Computed values

Q: What does DFT-PBEsol give for a Be-for-Co substitution (Be_Co) in C15 Co₂Ti (1 in every 16 substituted)?
A: The substitution energy E_sub is -0.3 eV.

Task: estimate the DFT-r2SCAN result for a Cu-for-Au substitution (Cu_Au) in cubic AgAuCa₂ in Fm3̄m, no. 225 (1 in every 8 substituted).
Answer: substitution energy E_sub 1.7 eV

Q: What does DFT-HSE06 give for a Ta-for-W substitution (Ta_W) in hexagonal NbW₂TiSe₈ in P6̄m2, no. 187 (1 in every 8 substituted) (remark: doubtful: it includes the strain energy of another functional's geometry)?
A: The substitution energy E_sub is -1.0 eV.

Q: What does DFT-r2SCAN give for In substituting for Sn in K2TiSnO6 in P4mm (1 in 4) (remark: doubtful)?
A: The substitution energy E_sub is 2.1 eV.

Task: estimate the MACE-MPA-0 (machine-learned potential) result for a Ga-for-Si substitution (Ga_Si) (site 3 of 4) in monoclinic SiO₂ in P2₁/c, no. 14 (1 in every 16 substituted).
Answer: substitution energy E_sub 4.4 eV

Q: What does DFT-HSE06 give for a Ge-for-Si substitution (Ge_Si) in rhombohedral Pd₃Ca₂Si in R3̄m, no. 166 (1 in every 4 substituted)?
A: The substitution energy E_sub is 0.0 eV.

Q: What does DFT-HSE06 give for a Bi-for-Ca substitution (Bi_Ca) in scheelite WCaO₄ (1 in every 8 substituted) (remark: doubtful: it includes the strain energy of another functional's geometry)?
A: The substitution energy E_sub is 7.2 eV.

Q: What does DFT-PBEsol give for Ta substituting for Nb (site 3 of 6) in HfNb6MoN8 in Pmm2 (1 in 12)?
A: The substitution energy E_sub is 0.1 eV.

Task: estimate the DFT-r2SCAN result for Pb substituting for Ga in KGaPo2 in I4/mcm (1 in 8).
Answer: substitution energy E_sub 0.5 eV

Task: estimate the DFT-r2SCAN result for a Ru-for-Rh substitution (Ru_Rh) in rhombohedral RhTi₃Hf₂ in R3̄m, no. 166 (1 in every 4 substituted).
Answer: substitution energy E_sub 0.5 eV

Q: What does r²SCAN+rVV10 give for an Ir-for-Si substitution (Ir_Si) (site 2 of 2) in orthorhombic FeSi₂ (1 in every 16 substituted) (remark: doubtful: it includes the strain energy of another functional's geometry)?
A: The substitution energy E_sub is 2.2 eV.

Q: What does DFT-PBEsol give for an Y-for-vanadium substitution (Y_V) in rutile VO₂ (1 in every 8 substituted)?
A: The substitution energy E_sub is -1.7 eV.

Task: estimate the vdW-DF3-opt1 result for Si substituting for Al (site 4 of 6) in Al3AsSb2 in Pm (1 in 12) (remark: doubtful: it includes the strain energy of another functional's geometry).
Answer: substitution energy E_sub 1.6 eV

Q: What does DFT-PBEsol give for a Ti-for-Mo substitution (Ti_Mo) in wolframite-type MoNiO₄ in P2/c, no. 13 (1 in every 8 substituted) (remark: not the ground state)?
A: The substitution energy E_sub is -1.3 eV.

Task: estimate the SOGGA result for a Zn-for-Ag substitution (Zn_Ag) (next to 5 Ag and 7 Pt) in monoclinic Ag₅Pt₇ in P2/m, no. 10 (1 in every 10 substituted) (remark: doubtful: it includes the strain energy of another functional's geometry).
Answer: substitution energy E_sub -1.0 eV

Q: What does DFT-PBEsol give for a Pd-for-Nb substitution (Pd_Nb) in cubic RhNb₃ in Pm3̄n, no. 223 (1 in every 24 substituted)?
A: The substitution energy E_sub is 0.1 eV.

Task: estimate the r²SCAN+SOC result for a Cl-for-S substitution (Cl_S) in rhombohedral Y₄SeS₂ in R3̄m, no. 166 (1 in every 8 substituted).
Answer: substitution energy E_sub 1.8 eV

Q: What does DFT-r2SCAN give for a Ge-for-P substitution (Ge_P) in rhombohedral CdRb₄P₂ in R3̄m, no. 166 (1 in every 8 substituted)?
A: The substitution energy E_sub is 1.7 eV.

Task: estimate the DFT-HSE06 result for Sn substituting for Ta in SbTaO4 in Pnna (1 in 8) (remark: doubtful: it includes the strain energy of another functional's geometry).
Answer: substitution energy E_sub 7.0 eV

Q: What does DFT-PBEsol give for a Cd-for-Ca substitution (Cd_Ca) (18-fold site) in triclinic Zn₇Pt₄Ca₃ in P1̄, no. 2 (1 in every 6 substituted)?
A: The substitution energy E_sub is 1.7 eV.

Task: estimate the DFT-HSE06 result for an In-for-Mg substitution (In_Mg) in tetragonal MgLa₂CBi in P4/mmm, no. 123 (1 in every 6 substituted).
Answer: substitution energy E_sub 0.6 eV

Q: What does PET-MAD-S 1.6 (machine-learned potential) give for a Sb-for-Ge substitution (Sb_Ge) (site 2 of 7) in monoclinic Ge₇SSe₃Te₃ in Cm, no. 8 (1 in every 28 substituted)?
A: The substitution energy E_sub is 0.4 eV.

Q: What does DFT-r2SCAN give for In substituting for Sc (14-fold site) in Sc3Se in Pnma (1 in 24)?
A: The substitution energy E_sub is 0.0 eV.

Q: What does rMS-RPBEl give for a Ge-for-Sc substitution (Ge_Sc) in rock-salt ScSe in Fm3̄m, no. 225 (1 in every 16 substituted) (remark: doubtful: it includes the strain energy of another functional's geometry)?
A: The substitution energy E_sub is 3.2 eV.

Task: estimate the DFT-HSE06 result for As substituting for Sb in Nb5Ge2Sb in Fmmm (1 in 4).
Answer: substitution energy E_sub -0.8 eV

Q: What does r²SCAN+rVV10 give for Si substituting for Al (next to 2 As and 2 P) in In6Al2P5As3 in P1 (1 in 4) (remark: doubtful: it includes the strain energy of another functional's geometry)?
A: The substitution energy E_sub is 2.0 eV.

Task: estimate the DFT-PBEsol result for a Mg-for-Pb substitution (Mg_Pb) in rutile PbO₂ (1 in every 8 substituted).
Answer: substitution energy E_sub -0.2 eV

Task: estimate the optB86b-vdW result for a Be-for-Si substitution (Be_Si) in tetragonal Hf₂Si in I4/mcm, no. 140 (1 in every 8 substituted) (remark: doubtful: it includes the strain energy of another functional's geometry).
Answer: substitution energy E_sub 2.0 eV

Q: What does r²SCAN+rVV10 give for an Al-for-Sn substitution (Al_Sn) in trigonal SnZrS₂Se₂ in P3̄m1, no. 164 (1 in every 4 substituted) (remark: doubtful: it includes the strain energy of another functional's geometry)?
A: The substitution energy E_sub is -0.7 eV.

Q: What does SevenNet-0 (machine-learned potential) give for a Bi-for-Te substitution (Bi_Te) (6-fold site) in monoclinic AgTeO₃ in P2₁/m, no. 11 (1 in every 8 substituted)?
A: The substitution energy E_sub is 0.9 eV.

Q: What does r²SCAN-L give for Cu substituting for Mo in Mo2C in P-31m (1 in 18) (remark: doubtful: it includes the strain energy of another functional's geometry)?
A: The substitution energy E_sub is 1.2 eV.

Q: What does DFT-r2SCAN give for an As-for-Sb substitution (As_Sb) (next to 2 Mo, 3 Sb and 1 V) in monoclinic MoVSb₄ in Cm, no. 8 (1 in every 24 substituted)?
A: The substitution energy E_sub is -0.4 eV.